Calculated properties

With PET-OMAD-S (machine-learned potential), we obtain for Pb<sub>2</sub>ZnCl<sub>6</sub> (lead zinc chloride) (I4/mmm) (remark: without LO-TO splitting) a highest zone-center phonon of 293 cm-1.